[DFT (LDA)] Pb2ScTe3F [I4mm], at 3 GPa: theoretical band gap = 0.39 eV
[WC] Ga3AlP4 [P3m1], +2% uniaxial strain along [0001]: theoretical band gap = 1.31 eV
[HSE06@PBE] Al₄SiO₈ [C2/m], at a pressure of 1.5 GPa: theoretical band gap = 6.74 eV [experiment: Al4SiO8 (mullite, Pbam) at ambient pressure: band gap 7.7 eV (single crystal, electron energy loss)]
[optB88-vdW] Mg₄STe₃ [P4̄m2], ε_biax = +1.5% in the (001) plane, all other strains zero: theoretical band gap = 2.26 eV
[DFT-PBE] GaInP₂ [P3m1]: theoretical band gap = 0.69 eV [experiment: Ga0.5In0.5P (alloy, F-43m): band gap 1.85 eV (direct)]
[DFT-PBE] cesium sodium lanthanum chloride (Cs₂NaLaCl₆) [Fm3̄m], in the Cs₂NaInCl₆ lattice: theoretical band gap = 4.99 eV
[DFT-PBEsol] Mg2Zn5O7 [R3m], +1% biaxial strain in the (10-10) plane: theoretical band gap = 0.88 eV
[revPBE+D3] AlGaN₂ [R3̄m], (0001) plane strained biaxially by -1%: theoretical band gap = 2.38 eV
[DFT-PBE] YAlO₃ [P3m1]: theoretical band gap = 2.60 eV
[PBEsol+D3(BJ)] Cs4SeS4 [P-43m], +4.5% biaxial strain in the (111) plane: theoretical band gap = 1.41 eV
[HSEsol] GaB₂N₂P [Cm]: theoretical band gap = 2.17 eV
[DFT (r2SCAN)] Ag₃TlSe₂ [C2/m]: theoretical band gap = 0.67 eV